Sr4Ti4O11 (space group Pmm2)
functional: DFT-PBEsol
cell parameter a: 5.513 angstrom
lattice parameter b: 7.762 angstrom
c lattice constant: 5.519 angstrom

HfTi3N (space group Amm2)
functional: optB86b-vdW
remark: doubtful: it includes the strain energy of another functional's geometry
mixing energy relative to Ti4N and Hf4N in the Cmmm structure: 32.35 meV atom⁻¹

PtPd9Au2 (space group P4/mmm), neutral Pd vacancy (site 1 of 4), 24-atom cell
functional: DFT (r2SCAN)
density of states N(E) averaged over approximately E_F ± 0.4 eV: 1.344 states/eV per atom

PtTa2S4Se2 (space group C2/m), 2D sheet, 1 layer
functional: r2SCAN+D3(BJ)
ΔE_f: -0.9 eV atom⁻¹

HfTi4NbN6 (space group P4mm), Zr_{Hf}, 1 in 4
functional: PET-OMAD-S (machine-learned potential)
ΔE_sub: 0.1 eV

Ti3Pt (space group Pm-3n), Au_{Ti}, 1 in 24
functional: HISS
density of states N(E) averaged over approximately E_F ± 0.4 eV: 0.640 states/eV per atom

InGaAs2 (space group Pmc21), neutral V_{As} (site 2 of 2), 32-atom cell, from the pure elements
functional: r2SCAN+D3(BJ)
formation energy E_f: 2.9 eV

Ca4Sb2N, (100) film, about 10 Å thick (on the ordered crystal's own axes), with Zn for the outermost Ca
functional: DFT-PBEsol
mean nearest-neighbour (NN) spacing: 2.513 angstrom
height difference Δz between the highest and lowest atoms: 7.544 angstrom
nearest-neighbour separation between a substitutional atom and the host film: 2.030 angstrom

L21 HfCu2Al, neutral V_{Al}, 32-atom cell, from the pure elements
functional: GAM
formation energy E_f: 3.9 eV

In2Al2AsSb3(010) surface (space group P1), 6.6 Å film
functional: DFT (r2SCAN)
CBM depth below vacuum: 4.6 eV

Ta2CN (space group Cmc21), neutral C_{N}, 32-atom cell, from the pure elements
functional: DFT-PBEsol
formation energy E_f: 2.3 eV

LaRhSn2 (space group Cmcm), (001) surface, 6.9 Å film
functional: HSE12
remark: doubtful: it includes the strain energy of another functional's geometry
surface energy σ: 1.1 J/m²

Cu2In3Ga (space group P-4m2), neutral V_{In} (site 2 of 3), 24-atom cell, from the pure elements
functional: DFT-PBEsol
remark: doubtful
formation energy E_f: 1.3 eV

HfTaCN(11-20) surface (space group P3m1), 7.7 Å film
functional: EV93
electron work function: 3.5 eV

orthorhombic ruthenium diboride(100) surface, 10.0 Å film
functional: GAM
electron work function: 4.9 eV

FrHO (space group Cmc21)
functional: TASK
theoretical largest eigenvalue gap in the neighborhood of the Fermi level: 5.473 eV
theoretical energy separation between the highest filled and lowest empty states: 5.473 eV